Computed values

compound & space group & experimental value & functional & result \\
\hline
orthorhombic V$_2$O$_3$F & Pmma & V2O3F (rutile, P42/mnm): density = 4.57 g/cm³ (X-ray density, X-ray cell) & r2SCAN+U & crystallographic density D$_x$ 4.50 g/cm³; energy above the convex hull of competing phases 3 meV atom⁻¹ \\
tetragonal Cu$_2$BeSiSe$_4$ & I-4 & - & PBEsol & formation energy -0.42 eV/atom \\